Simulation summary

r²SCAN gives interstitial B at the Σ11 (113)[1-10] symmetric tilt grain boundary in fluorite NiSi2 (most stable site, one solute atom per 0.72 nm²) a shortest B-Si distance from the solute of 1.93 Å, a shortest B-Ni distance from the solute of 2.10 Å, a Bader charge of the B solute of -1.08 e and a Voronoi volume of the B solute of 10.7 Å³.
r²SCAN gives B substituting for Si at the coincidence interface of tetragonal WSi2(110) with Ta-terminated WC-type TaN(0001) (most stable site, one solute atom per 0.71 nm², matched at 4:9 surface cells, rotated by 0.2°, TaN strained by 3.1% and 2.3%) (remark: an idealized interface, with no sites tried inside the TaN) a shortest B-Si distance from the solute of 2.32 Å, a shortest B-W distance from the solute of 2.34 Å, a shortest B-Ta distance from the solute of 2.38 Å, a Bader charge of the B solute of -0.83 e and a Voronoi volume of the B solute of 11.9 Å³.
r²SCAN gives B occupying Si sites at the coincidence-lattice interface of tetragonal MoSi₂(110) against Ta-terminated TaN(0001) (WC structure) (ground-state solute site, one solute per 0.71 nm² of interface, lattice-matched at 4:9 surface cells with a 0.1° twist, TaN strained by 2.8% and 2.5%) (remark: an idealized interface, with no sites tried inside the TaN) a shortest B-Si distance from the solute of 2.31 Å, a shortest B-Mo distance from the solute of 2.32 Å, a shortest B-Ta distance from the solute of 2.37 Å, a Bader charge of the B solute of -0.84 e and a Voronoi volume of the B solute of 11.7 Å³.
r²SCAN predicts that an B interstitial located at the Sigma 5 (310)[001] symmetric tilt boundary in fluorite CoSi₂ (solute at its minimum-energy site, area per solute 0.89 nm²) has a shortest B-Si distance from the solute of 2.04 Å, a shortest B-Co distance from the solute of 2.11 Å, a Bader charge of the B solute of -1.61 e and a Voronoi volume of the B solute of 10.2 Å³.
r²SCAN predicts that B in an interstitial position at the (211) twin GB of C11b MoSi₂ (solute at its minimum-energy site, area per solute 0.85 nm²) has a shortest B-Si distance from the solute of 1.90 Å, a shortest B-Mo distance from the solute of 2.10 Å, a Bader charge of the B solute of -1.15 e and a Voronoi volume of the B solute of 10.8 Å³.